Computed values

Q: What does SevenNet-l3i5 (machine-learned potential) give for Ti3Mo5 (space group Im-3m)?
A: The lowest optical phonon at the zone centre (negative if imaginary) is 120.3 cm⁻¹.

Task: estimate the r²SCAN result for LiZrCoSi (space group F-43m).
Answer: lowest optical phonon at the zone centre (negative if imaginary) 224.4 cm⁻¹

Task: estimate the PBEsol result for SrRu2Pb2 (space group I4/mmm).
Answer: lowest optical phonon at the zone centre (negative if imaginary) -34.16 cm⁻¹

Q: What does PET-OMAD-S+D3(BJ) (machine-learned potential) give for PbZn3Te4 (space group I-42m)?
A: The lowest optical phonon at the zone centre (negative if imaginary) is 25.98 cm⁻¹.

Q: What does PET-OMat-S (machine-learned potential) give for Y3Pd3Al2Cd (space group Amm2)?
A: The lowest optical phonon at the zone centre (negative if imaginary) is 75.69 cm⁻¹.

Task: estimate the PBEsol result for CsKHgPb (space group Ama2).
Answer: lowest optical phonon at the zone centre (negative if imaginary) 29.28 cm⁻¹

Q: What does HSE06+D3(BJ) give for C6Cl4O2 (space group P21/c) (at 1.5 GPa)?
A: The lowest optical phonon at the zone centre (negative if imaginary) is 24.47 cm⁻¹.

Task: estimate the LDA result for SrAlGeH (space group P3m1).
Answer: lowest optical phonon at the zone centre (negative if imaginary) 124.6 cm⁻¹

Q: What does MACE-MPA-0 (machine-learned potential) give for NaAuSe2 (space group C2/m)?
A: The lowest optical phonon at the zone centre (negative if imaginary) is 68.12 cm⁻¹.

Q: What does r²SCAN give for α-Li3N (+1% biaxial strain in the (0001) plane) (remark: doubtful: two programs disagree under PBEsol)?
A: The lowest optical phonon at the zone centre (negative if imaginary) is 42.94 cm⁻¹.

Q: What does HSE06+D3(BJ) give for C20H14F4O4 (space group P-1) (at 2 GPa)?
A: The lowest optical phonon at the zone centre (negative if imaginary) is 41.00 cm⁻¹.

Task: estimate the PET-OMAD-S (machine-learned potential) result for TaW3Si8 (space group C2/m).
Answer: lowest optical phonon at the zone centre (negative if imaginary) 137.5 cm⁻¹

Q: What does GFN1-xTB (tight binding) give for AlB3NP3 (space group Pm)?
A: The lowest optical phonon at the zone centre (negative if imaginary) is -445.4 cm⁻¹.

Q: What does PBEsol give for InScSe2 (space group P4/mmm)?
A: The lowest optical phonon at the zone centre (negative if imaginary) is 46.85 cm⁻¹.

Q: What does PET-OMat-S (machine-learned potential) give for Cu3Bi (space group Pmmn)?
A: The lowest optical phonon at the zone centre (negative if imaginary) is 58.00 cm⁻¹.

Task: estimate the MACE-MPA-0 (machine-learned potential) result for In3BNAs3 (space group R3m).
Answer: lowest optical phonon at the zone centre (negative if imaginary) -333.3 cm⁻¹

Q: What does EAM (force field) give for ordered W1.5Mo0.5CuAl5 (space group P4/mmm)?
A: The lowest optical phonon at the zone centre (negative if imaginary) is -28.15 cm⁻¹.

Task: estimate the SevenNet-0 (machine-learned potential) result for Pd3Au2AgIn2 (space group R3m).
Answer: lowest optical phonon at the zone centre (negative if imaginary) 31.23 cm⁻¹

Task: estimate the HISS result for UPt2Al3 (space group P6/mmm) (remark: not the ground state; doubtful).
Answer: lowest optical phonon at the zone centre (negative if imaginary) 75.68 cm⁻¹

Q: What does MACE-MPA-0 (machine-learned potential) give for NaBaZrNbO6 (space group F-43m)?
A: The lowest optical phonon at the zone centre (negative if imaginary) is -65.01 cm⁻¹.

Task: estimate the PET-OMat-S (machine-learned potential) result for TiTaV2C4 (space group C2/m).
Answer: lowest optical phonon at the zone centre (negative if imaginary) 145.2 cm⁻¹

Q: What does SevenNet-l3i5 (machine-learned potential) give for L12 TiPd3 (space group Pm-3m)?
A: The lowest optical phonon at the zone centre (negative if imaginary) is 48.83 cm⁻¹.

Task: estimate the MACE-MPA-0 (machine-learned potential) result for HgPtF6 (space group R-3).
Answer: lowest optical phonon at the zone centre (negative if imaginary) 85.80 cm⁻¹

Task: estimate the GFN1-xTB (tight binding) result for Al4NPAs2 (space group P-4m2).
Answer: lowest optical phonon at the zone centre (negative if imaginary) 56.08 cm⁻¹

Q: What does PBEsol give for AuGeSb (space group F-43m)?
A: The lowest optical phonon at the zone centre (negative if imaginary) is 111.0 cm⁻¹.

Task: estimate the r²SCAN result for Ca2LaPt2PdSn3 (space group Amm2).
Answer: lowest optical phonon at the zone centre (negative if imaginary) 68.27 cm⁻¹

Q: What does MACE-MPA-0 (machine-learned potential) give for W4Cr9 (space group R-3m)?
A: The lowest optical phonon at the zone centre (negative if imaginary) is 40.12 cm⁻¹.

Task: estimate the r2SCAN+D3(BJ) result for C10H20MgO12 (space group P-1) (at 1 GPa).
Answer: lowest optical phonon at the zone centre (negative if imaginary) 67.49 cm⁻¹

Task: estimate the MACE-MPA-0 (machine-learned potential) result for V2Cr2C3 (space group C2/m).
Answer: lowest optical phonon at the zone centre (negative if imaginary) 210.0 cm⁻¹

Q: What does PBEsol give for FeCo4Pt (space group P6/mmm)?
A: The lowest optical phonon at the zone centre (negative if imaginary) is 99.76 cm⁻¹.

Task: estimate the PBEsol result for UHg2 (space group P6/mmm).
Answer: lowest optical phonon at the zone centre (negative if imaginary) 49.62 cm⁻¹

Task: estimate the MACE-MPA-0 (machine-learned potential) result for Ni2Fe3Co2 (space group Imm2).
Answer: lowest optical phonon at the zone centre (negative if imaginary) 66.50 cm⁻¹